First-principles data

1. rhombohedral Cu4BeS4Te in R3m: r²SCAN (remark: without LO-TO splitting) ω_max(Γ) 524 cm^-1